{"compound": "gallium nitride", "system": "Ge on the N site, net spin 0 μB at charge +5 and 1 μB at charge +4, in a metastable form at charge +4", "method": "HISS", "remark": "it has rearranged away from the named sites; the same atoms are lower as another defect; one charge is never the lowest (negative U); an unsure charge correction; the carrier changes its orbital on the way; from an extrapolated curve; such barriers missed their lab check, and real ones can be far lower", "classical electron capture barrier at charge +5 from the configuration coordinate diagram [eV]": 0.26}
{"compound": "reaction Ni(iPr-dad)2* → Ni(iPr-dad)* + iPr-dad* on Si-terminated NiSi2(111)", "system": "iPr-dad: 1,4-diisopropyl-1,4-diazabutadiene", "method": "harmonic transition-state theory on r2SCAN+rVV10//rev-vdW-DF2", "remark": "the same calculation in rev-vdW-DF2 missed its lab check on barriers; the path may rise further; only an estimate, as no saddle converged", "log10 of the forward rate constant in s⁻¹ at 200 °C": 4.0, "log10 of the forward rate constant in s⁻¹ at 300 °C": 5.5, "log10 of the forward rate constant in s⁻¹ at 400 °C": 6.6, "log₁₀(k_−1/s⁻¹), reverse step, per site with θ = 1 for each reacting adsorbate, T = 300 °C": -25.3, "log10 of the reactive sticking probability at 300 °C": -1.6}
{"compound": "dipolar dissociation (DD) channel e⁻ + C2H3 → H⁻ + [C2H2]⁺ + e⁻ (gas phase)", "system": "parent molecule: vinyl radical", "method": "ωB97M-V//ωB97X-D3(BJ)", "remark": "not checked against measurements", "thermodynamic threshold energy at 0 K [eV]": 11.93}
{"compound": "the reaction MoO2Cl2* + Si* → MoO2Cl* + SiCl* on Mo/Si-terminated tetragonal MoSi2(110)", "method": "r2SCAN+rVV10//rev-vdW-DF2", "remark": "this method puts whole depositions too far uphill", "reaction energy for separately adsorbed reactants and products [eV]": 0.49}